Calculated properties

Nb2CrMn (space group Fm-3m), (110) surface, 10.8 Å film by PBEsol+SOC -> electron work function 4.6 eV
RbKGeF$_{6}$ (space group No. 156) by WC (remark: doubtful: it includes the strain energy of another functional's geometry) -> E$_{f}$ -2.7 eV atom⁻¹
Zn$_{6}$GeO$_{8}$ (space group No. 225) by LDA -> volume 10 Å^3/atom
KMg$_{2}$Cd$_{2}$As$_{3}$ (space group No. 166) by PBEsol (remark: doubtful: the gap is so narrow that the bands may be crossed or inverted) -> calculated energy gap 0.1 eV
Au$_{5}$Ga$_{2}$Ge$_{2}$ (space group No. 12), point defect Cd$_\text{Ga}$, on 1 of 6 sublattice sites by r2SCAN -> length of lattice vector a 13.07 Å, lattice constant b 3.785 Å, c-axis length 8.659 Å, average bond length at the dopant site (10 nearest neighbors) 2.959 Å, ΔV$_{atom}$/V$_{atom}$ 0.637 %
Ca$_{2}$Ni$_{3}$As$_{4}$ (space group No. 99), point defect Pb$_\text{As}$ (5-fold site), on 1 of 16 sublattice sites by SCAN+rVV10 (remark: doubtful: it includes the strain energy of another functional's geometry) -> ΔE$_{sub}$ 1.3 eV
LuYO$_{4}$, (010)-oriented film, approximately 7 Å thick, indexed in the unit cell of the ordered structure by HSE06 -> ionization potential (IP) 5.2 eV
Ba$_{2}$Sr$_{3}$Al$_{5}$Sn (space group No. 187), point defect Cd$_\text{Al}$ (3-fold site), on 1 of 20 sublattice sites by BEEF-vdW (remark: doubtful) -> average DOS within approximately ±0.4 eV of the Fermi level 0.413 states/eV per atom
CaTaNO2 (space group Pmc21) by PBEsol -> Voigt–Reuss–Hill shear modulus 88.54 GPa, VRH-averaged elastic modulus E 224.2 GPa, Poisson's ratio ν$_{H}$ in the Hill approximation 0.266, polycrystalline longitudinal elastic wave velocity v$_{l}$ 6.256 km s⁻¹, shear sound speed (polycrystalline) 3.530 km s⁻¹, Debye temperature Θ$_{D}$ from the average sound velocity 504.0 K
HfRh$_{6}$Si$_{4}$ (space group No. 187), point defect v$_\text{Si}^{0}$ (9-fold site), 33 atoms/cell by optB86b-vdW -> average DOS within approximately ±0.4 eV of the Fermi level 0.469 states/eV per atom
CoRh$_{4}$ (space group No. 87) by HSE06 -> volume 13 Å^3/atom
NiCu$_{5}$(11$\bar{2}$0) surface (space group No. 164), 7.5 Å thin film by r²SCAN+rVV10 (remark: doubtful: it includes the strain energy of another functional's geometry) -> surface energy σ 2.3 J m⁻²
TiNbVSn (space group No. 216) by PBEsol (remark: doubtful: the moment doesn't fit the electron count, so bands are partly filled on this k-mesh) -> average DOS within approximately ±0.4 eV of the Fermi level 0.775 states/eV per atom, spin polarisation near the Fermi level -7.78 %, largest single-site spin moment (m$_{max}$) 0.801 μB
Ca$_{3}$SiO$_{5}$ (space group No. 186), point defect Cl$_\text{O}$ (site 3 of 3), on 1 of 20 sublattice sites by DD-r²SCANH -> calculated largest spacing between adjacent energy levels near the Fermi level 3.817 eV, calculated occupied-unoccupied gap 3.817 eV, total magnetic moment per cell 1 μB, largest single-site spin moment (m$_{max}$) 0.075 μB
BaAg$_{6}$P$_{2}$ (space group No. 123), point defect v$_\text{Ag}^{0}$ (14-fold site), 36-atom cell, μ$_{i}$ = μ$_{i}$(pure element) by vdW-DF2 (remark: doubtful: it includes the strain energy of another functional's geometry) -> E$_{form}$ 0.2 eV
In$_{3}$GaP$_{3}$Sb (space group No. 38) by PBEsol -> Voigt–Reuss–Hill shear modulus 31.56 GPa, VRH-averaged elastic modulus E 81.04 GPa, Poisson's ratio ν$_{H}$ in the Hill approximation 0.284, Vickers hardness (empirical model) 4.766 GPa, polycrystalline longitudinal elastic wave velocity v$_{l}$ 4.571 km s⁻¹, shear sound speed (polycrystalline) 2.512 km s⁻¹
M-type GdTaO$_{4}$ (space group No. 15) by r2SCAN -> largest single-site spin moment (m$_{max}$) 6.751 μB
ScPdCuSn (space group No. 216) by r2SCAN -> length of lattice vector a 6.464 Å
Sc3NiZn2 (space group Cmmm), (010) surface, 13.7 Å film by MS-PBEl -> electron work function 3.8 eV
NiV2Se6 (space group C2/m), sheet, 1 layer by PBEsol+DMFT -> largest local d moment surviving at long times in the paramagnet 0.118 μB, largest instantaneous d-shell magnetic moment 1.809 μB, mass enhancement factor 1.208
ZrPdSn (space group P63/mmc), neutral Pd-on-Sn antisite, 36-atom cell by r2SCAN -> average DOS within approximately ±0.4 eV of the Fermi level 0.511 states/eV per atom
CaCu2Zn2 (space group I4/mmm), (100) surface, 8.2 Å film by BLYP -> average DOS within approximately ±0.2 eV of the Fermi level 0.449 states/eV per atom
GaAl4N5 (space group I4/m), (110) surface, 4.6 Å film by r2SCAN -> EA 3.4 eV
KAgCO$_{3}$ (space group No. 73), point defect S$_\text{O}$ (4-fold site), on 1 of 12 sublattice sites by r²SCAN+D3(BJ)-ATM -> ΔE$_{sub}$ 2.3 eV